First-principles data

Crystal & Space group & Functional & Result \\
\hline
Zr4AsSe5 & C2/m & r²SCAN & distance between the nearest zirconium and arsenic atoms 2.66 Å; distance between the nearest zirconium and selenium atoms 2.67 Å \\
ordered LiBr$_{0.8}$Cl$_{0.2}$ & P3m1, No. 156 & r²SCAN & formation energy relative to the convex hull 5 meV/atom; cohesive energy per atom 3.25 eV per atom; mass density 2.69 g/cm³ \\
Hf$_3$Ni & Pm-3n, No. 223 & r²SCAN & volume-normalised absorption cross-section of a small spherical particle in water over 400–700 nm 14 μm²/μm³; volume-normalised absorption cross-section of a small spherical particle in water over 700–1350 nm 4.3 μm²/μm³ \\
AcSnSbO$_6$ & P-31c, No. 163 & r²SCAN & n-type DOS effective mass 0.39 m_e; N$_C$ (300 K) 6e+18 per cm³; energy offset of the second conduction band from the first 1.09 eV; m$_h$* 3.0 m_e; density-of-states mass m$_d$* for holes 10 m_e; valence band effective density of states N$_v$ at 300 K 7.9e+20 per cm³ \\